Calculated properties

When a Pca2_1 HfO2 (001) slab in vacuum (2 cation layers) (polar c axis, 26 Å² surface cell with 2 H2O adsorbed per face and 1 H⁺ moved from the P+ face to the P− face) is calculated with r²SCAN+rVV10 (remark: not checked against measurements), the surface stress component parallel to the 5.01 Å lattice vector (positive = tensile) is -0.66 N/m, the surface stress f⊥ (perpendicular to the 5.01 Å cell edge, positive for tension) is -1.04 N/m and the surface shear stress magnitude along the 5.01 Å cell vector is 0.62 N/m.